With ωB97M-V//ωB97X-D3(BJ), we obtain for the gas-phase dissociation Cu(OEt)⁻ → Cu⁻ + OEt (remark: not checked against measurements; a structure keeps a stray imaginary mode) a fragmentation energy at 0 K of 2.39 eV.
With PBEsol ΔSCF on r2SCAN geometries, we obtain for Si on C's site next to interstitial F in 4H-SiC (P63mc) (4H polytype, charge -1, on the C site with 4 Si at 1.88 to 1.90 Å, atom: C with 4 Si at 1.84 to 1.93 Å and 1 F at 2.29 Å, 2.3 Å from the defect) (remark: such values missed their lab check) a C 1s XPS chemical shift vs. the equivalent site in the defect-free crystal of -0.76 eV and a ΔE_B(C 1s) relative to the perfect-crystal C site average of -0.74 eV.
Calculations on polar o-HfO2 with 75% of the cations replaced by Zr (stress-free, one Zr24Hf8O64 SQS, monodomain, 1 = long axis, 3 = polarization direction with fluorite as the nonpolar reference) with HSE06 hybrid DFT (remark: not checked against measurements) yield a stiffness tensor element c11 of 363 GPa, a stiffness tensor element c22 of 410 GPa, a stiffness tensor element c33 of 402 GPa, a stiffness tensor element c23 of 132 GPa, a stiffness tensor element c13 of 103 GPa and a stiffness tensor element c12 of 139 GPa.
Calculations on a free-standing HfO2 slab (parent phase: polar orthorhombic Pca21, orientation: (001), cation layers: 6) ([001] polar axis, 1×2 in-plane cell, 1 F⁻ per 52 Å² cell added to the positive side, each paired with one F replacing O on the negative side) with one-shot HSE06 on r2SCAN+rVV10 orbitals and geometries (remark: not checked against measurements; the k-mesh can miss a band edge) yield an electron affinity (EA) based on the bulk conduction band edge, on the face with positive polarisation charge of 2.78 eV and a χ (bulk CBM, P⁻ surface) of 3.03 eV.
With transition-state theory on optB88-vdW//r2SCAN+rVV10, we obtain for MoO2Cl2 adsorbed on a full inhibitor layer of acetic acid (bound by AcOH + NH2* → C2H3O2* + NH3; 4.3 per nm²), less one molecule per cell, on amorphous Si3N4 with 4.3 NH2 and 4.3 NH per nm² (1.16 nm² cell) (remark: not checked against measurements; one patch of a glass that a learned potential made; the slab has a lower form; with estimated vibrations) an activation energy for molecular desorption from the Arrhenius equation at 400 °C of 1.28 eV, a log10 k_des (k_des in s⁻¹) for desorption of the intact molecule at 250 °C of 5.3, a log10 k_des (k_des in s⁻¹) for desorption of the intact molecule at 400 °C of 8.1 and a log10 k_des (k_des in s⁻¹) for desorption of the intact molecule at 550 °C of 9.8.
With ωB97M-V//ωB97X-D3(BJ), we obtain for the gas-phase dissociation MnMe(CO)2⁺ → Mn(CO)2⁺ + CH3 (remark: not checked against measurements) a fragmentation energy at 0 K of 2.22 eV.
Calculations on an O atom (neighbours Zn at 1.89 Å (which has 4 O), Zn at 1.93 Å (4 O), Zn at 1.95 Å (4 O), Zn at 1.96 Å (4 O)) in non-crystalline In-Zn oxide of metal composition In:Zn = 1:3 (defect-free quenched configuration #4, spectral broadening 1 eV, measured ZnO peak used as the energy calibration standard) with LAK with a full core hole on r2SCAN geometries (remark: not checked against measurements; a learned potential made the glass) yield an O K-edge XANES peak height (absolute cross section, peak 1 of 3) of 0.98 Mb, an O K-edge absorption cross section at the 2nd of 3 peaks of 0.90 Mb and a maximum cross-section of the 3rd of 3 peaks in the O K-edge absorption spectrum of 0.45 Mb.
With r2SCAN+rVV10, we obtain for cobalt cluster (n = 4) on a bare TiN(100) substrate (most stable horizontal arrangement) a minimum intra-cluster Co-Co bond length of 2.31 Å, a d_min(N_surf) of 1.86 Å, a q_B(cluster) of -0.01 e, a Σm_Hirshfeld over the cluster atoms (spin only) of 6.4 μ_B and an adhesion energy relative to the free cluster frozen in its supported geometry (positive = bound) of 6.29 eV.